When NdO(OH) (monoclinic, P21/m) is measured, the density is 5840 kg/m³. Calculations on NdO(OH) in P21 with r²SCAN+rVV10 yield a ρ of 5.94 g cm⁻³ and an energy relative to competing phases of -24 meV atom⁻¹. Calculations on Te6BrCl2 in Cm, No. 8 with r²SCAN+rVV10 yield a ρ of 5.20 g cm⁻³, an energy relative to competing phases of 24 meV atom⁻¹ and an E_coh per atom of 2.40 eV per atom. With r²SCAN+rVV10, we obtain for BaSbN in Pnma a ρ of 5.93 g cm⁻³ and an E_coh per atom of 3.86 eV per atom. With r2SCAN meta-GGA, we obtain for Na2CaHg3Bi3 in P63/mcm a ρ of 7.84 g cm⁻³, an energy relative to competing phases of 84 meV atom⁻¹, an E_coh per atom of 1.69 eV per atom and a N(EF) of 0.30 per eV per atom. Calculations on LiCa2ReH6 in Fm-3m, No. 225 with r2SCAN meta-GGA yield a ρ of 4.73 g cm⁻³ and an E_coh per atom of 3.30 eV per atom. In experiments on SmSI (R-3m), the density is 5.28 g/cm³ (rhombohedral, X-ray density). With rev-vdW-DF2, we obtain for SmSI in R-3m, No. 166 a ρ of 5.26 g cm⁻³ and an energy relative to competing phases of 6 meV atom⁻¹. Calculations on As2NH3I4 in P1, No. 1 with r²SCAN+D4 yield a ρ of 3.96 g cm⁻³ and an energy relative to competing phases of 72 meV atom⁻¹. Calculations on Al2SnAs2Se in R3m, No. 160 with r2SCAN meta-GGA yield a ρ of 4.51 g cm⁻³, an energy relative to competing phases of 92 meV atom⁻¹ and an E_coh per atom of 3.61 eV per atom. Calculations on RbNiCl3 in Pm-3m, No. 221 with r²SCAN+U yield a ρ of 3.60 g cm⁻³ and an energy relative to competing phases of 55 meV atom⁻¹. With r2SCAN meta-GGA, we obtain for K2BaHf2S6 in C2/m, No. 12 a ρ of 4.12 g cm⁻³, an energy relative to competing phases of 48 meV atom⁻¹ and an E_coh per atom of 4.97 eV per atom. Calculations on PON in Pmn21 with r2SCAN meta-GGA yield a ρ of 3.52 g cm⁻³, an energy relative to competing phases of 244 meV atom⁻¹ and an E_coh per atom of 4.71 eV per atom. Calculations on Na2NbF6 in P4_2/mnm, No. 136 with r2SCAN meta-GGA yield a ρ of 3.27 g cm⁻³, an energy relative to competing phases of 8 meV atom⁻¹ and an E_coh per atom of 4.75 eV per atom. With r2SCAN meta-GGA, we obtain for LuFeNi2B2 in Cmmm, No. 65 a ρ of 9.63 g cm⁻³, an energy relative to competing phases of 67 meV atom⁻¹, an E_coh per atom of 5.55 eV per atom and a N(EF) of 0.33 per eV per atom. Calculations on CsCuThTe3 in Pnma, No. 62 (spin polarisation off) with r²SCAN+rVV10 yield a ρ of 6.50 g cm⁻³ and an E_coh per atom of 4.23 eV per atom. With r2SCAN meta-GGA, we obtain for Sc7Os2Te2 in Imm2, No. 44 (spin polarisation off) a ρ of 6.52 g cm⁻³, an E_coh per atom of 5.17 eV per atom and a N(EF) of 0.889 per eV per atom. Calculations on Hf4Fe5Co2Ni in P2, No. 3 with r2SCAN meta-GGA yield a ρ of 11.41 g cm⁻³, an energy relative to competing phases of 52 meV atom⁻¹, an E_coh per atom of 5.51 eV per atom and a N(EF) of 0.70 per eV per atom.